Calculated properties

Compound, Symmetry, Functional, Remark, Bulk over shear modulus, Longitudinal sound speed [km/s], Transverse sound speed [km/s], Mean sound speed [km/s], Debye temperature [K], Minimum lattice thermal conductivity [W/(m K)]
monoclinic Sc2Mn3Ru, #12, r2SCAN, "metallic, and in good metals electrons carry most of the heat", 1.80, 5.26, 2.97, 3.30, 388, 0.97